Calculated properties

At the r2SCAN meta-GGA level, a Zn atom (bonded to 5 O at 1.97 to 2.22 Å) in amorphous In-Ga-Zn oxide (In:Ga:Zn = 2:1:2) (defect-free, quenched sample 3) (remark: such values missed their lab check; a learned potential made the glass; the sign means little, as η is near 1) shows a ⁶⁷Zn NMR quadrupolar coupling parameter C_Q of -20.3 MHz and a quadrupolar asymmetry parameter η_Q of 0.96. According to HSE06 on r²SCAN geometries, a Zn atom (bonded to 3 O; 2.67 Å from the defect) at interstitial H (charge -1; as a hydroxyl; nearest metals Ga at 2.4 Å, Zn at 2.7 Å, In at 2.7 Å, In at 2.9 Å and Ga at 2.9 Å) in amorphous InGaZnO4 with a low mass density of 4.75 g cm⁻³ (remark: such values missed their lab check; a learned potential made the glass; it may ionize in a larger cell; metals trap two of the electrons, and in HSE06 such forms are almost never as stable as charge +1) has a ⁶⁷Zn NMR quadrupolar coupling parameter C_Q of 49.1 MHz. According to LAK on r²SCAN geometries, a Zn atom (neighbours O at 1.87, 1.97 and 1.97 Å; H at 1.68 Å; nearest metal In at 2.66 Å; 1.68 Å from the defect) at interstitial H (charge -1; as H on metal; nearest metals Zn at 1.7 Å, In at 1.8 Å, Zn at 2.6 Å, Ga at 3.2 Å and Zn at 3.2 Å) in In-Ga-Zn oxide (amorphous, 1:1:4 metal atomic ratio) (remark: such values missed their lab check; a learned potential made the glass; usually not the lowest form at this charge) has a ⁶⁷Zn NMR quadrupolar coupling parameter C_Q of -19.9 MHz and a quadrupolar asymmetry parameter η_Q of 0.56. According to HSE06 on r²SCAN geometries, a Zn atom (bonded to 4 O; 2.32 Å from the defect) at interstitial H (charge +1; as a hydroxyl; nearest metals Zn at 2.3 Å, In at 2.6 Å, In at 2.6 Å, Zn at 2.6 Å and In at 3.0 Å) in amorphous In-Ga-Zn oxide (In:Ga:Zn = 4:2:3) (remark: such values missed their lab check; a learned potential made the glass; the structure isn't a minimum in HSE06; includes a lasting rearrangement of the glass) has a ⁶⁷Zn NMR quadrupolar coupling parameter C_Q of 27.7 MHz. According to LAK on r²SCAN geometries, a Zn atom (bonded to 4 O; 3.32 Å from the defect) at interstitial H (charge -1; as H on metal; nearest metals Zn at 1.7 Å, In at 2.0 Å, Zn at 2.5 Å, Ga at 3.1 Å and Zn at 3.1 Å) in In-Ga-Zn oxide (amorphous, 1:1:2 metal atomic ratio) (remark: such values missed their lab check; a learned potential made the glass; usually not the lowest form at this charge; the sign means little, as η is near 1) has a ⁶⁷Zn NMR quadrupolar coupling parameter C_Q of 15.4 MHz. According to LAK on r²SCAN geometries, a Zn atom (bonded to 4 O; 2.85 Å from the defect) at an O vacancy (charge +2; the missing O was bonded to 3 Ga and 1 Zn; nearest metals Ga at 2.1 Å, Ga at 2.3 Å, Ga at 2.8 Å, Zn at 2.9 Å and Ga at 3.1 Å) in non-crystalline Ga-Zn oxide of metal composition Ga:Zn = 5:1 (remark: such values missed their lab check; a learned potential made the glass; includes a lasting rearrangement of the glass) has a ⁶⁷Zn NMR quadrupolar coupling parameter C_Q of 24.9 MHz. At the HSE06 on r²SCAN geometries level, a Zn atom (bonded to 4 O; 3.05 Å from the defect) (the lower in coupling of 2 such) at an O vacancy holding two H (charge 0; as two H on metals; the missing O was bonded to 2 Ga and 1 Zn; nearest metals Ga at 1.9 Å, Zn at 1.9 Å, Ga at 2.2 Å, Ga at 2.8 Å and In at 3.6 Å) in In-Ga-Zn oxide (amorphous, 2:1:1 metal atomic ratio) (remark: such values missed their lab check; a learned potential made the glass; includes a lasting rearrangement of the glass; the sign means little, as η is near 1) shows a ⁶⁷Zn NMR quadrupolar coupling parameter C_Q of -27.7 MHz. According to HSE06 on r²SCAN geometries, a Zn atom (with a share of the trapped electrons; neighbours O at 1.90, 2.00 and 2.01 Å; nearest metal In at 2.60 Å; 2.64 Å from the defect) at interstitial H (charge -1; as a hydroxyl; nearest metals Zn at 2.4 Å, Ga at 2.4 Å, Zn at 2.6 Å, Ga at 2.9 Å and Zn at 3.2 Å) in In-Ga-Zn oxide (amorphous, 1:3:6 metal atomic ratio) (remark: such values missed their lab check; a learned potential made the glass; it may ionize in a larger cell; metals trap two of the electrons, and in HSE06 such forms are almost never as stable as charge +1) has a ⁶⁷Zn NMR quadrupolar coupling parameter C_Q of -16.0 MHz and a quadrupolar asymmetry parameter η_Q of 0.36.